NaCl-type strontium oxide, +1% isotropic strain within the (110) plane by DD-r2SCANH => calculated minimum vertical band gap 5.989 eV [lab value: unstrained SrO (NaCl structure, Fm-3m): smallest direct gap = 5.79 eV (2 K, at X)]
beta-tridymite silica (P6_3/mmc), shear strain of +1.5% between the [11-20] and [0001] directions by HSE (remark: doubtful) => hole effective mass (harmonic mean over directions) 1.410 m_0